Calculated properties

B20 PtGa(001) slab, 5.0 Å film by PBEsol (remark: doubtful: it includes the strain energy of another functional's geometry) -> surface energy per unit area 1.29 J/m²
ordered In0.5Ga0.5N(100) slab (Pmn21, no. 31), 10.2 Å film by PBE -> surface energy per unit area 1.21 J/m²
alpha-LiAlO2(11-20) slab (R-3m, no. 166), 5.6 Å film by SevenNet-0+D3(BJ) (machine-learned potential) -> surface energy per unit area 2.32 J/m²
tetragonal GeS2 (I-42d), (110) surface, 7.9 Å film by PBEsol -> surface energy per unit area 0.61 J/m²
SnGeO4 (P21212), (010) surface, 10.2 Å film by SevenNet-l3i5 (machine-learned potential) -> surface energy per unit area 1.05 J/m²
Ga2AlP3 (P3m1), (11-20) surface, 5.8 Å film by PBE (remark: doubtful: it includes the strain energy of another functional's geometry) -> surface energy per unit area 0.85 J/m²
CoNiSi (Pnma), (100) surface, 9.8 Å film by PBEsol -> surface energy per unit area 2.58 J/m²
NiCuAl2(110) slab (P4/mmm, no. 123), 8.3 Å film by PBE -> surface energy per unit area 1.26 J/m²
AuAg3(11-20) slab (R-3m, no. 166), 4.3 Å film by LDA (remark: doubtful: it includes the strain energy of another functional's geometry) -> surface energy per unit area 1.68 J/m²
InAl2P3(11-20) slab (P3m1, no. 156), 7.9 Å film by PBE+D3(BJ) (remark: doubtful: it includes the strain energy of another functional's geometry) -> surface energy per unit area 0.96 J/m²
FeCo2Pt3(010) slab (C2/m, no. 12), 3.8 Å film by EAM (force field) -> surface energy per unit area 2.70 J/m²
2H-AlP(11-20) slab, 5.8 Å film by SevenNet-0 (machine-learned potential) -> surface energy per unit area 0.78 J/m²
tetragonal ZrOS(100) slab, 19.9 Å film by PBE -> surface energy per unit area 0.71 J/m²
δ-Al3Ni2(0001) slab, 4.9 Å film by WC (remark: doubtful: it includes the strain energy of another functional's geometry) -> surface energy per unit area 1.78 J/m²
ordered Sn0.5Si0.5O2(010) slab (Cmmm, no. 65), 12.9 Å film by PBE (remark: doubtful: it includes the strain energy of another functional's geometry) -> surface energy per unit area 1.01 J/m²
hcp Ru(0001) slab, 8.5 Å film by MS2 (remark: doubtful: it includes the strain energy of another functional's geometry) -> surface energy per unit area 3.07 J/m²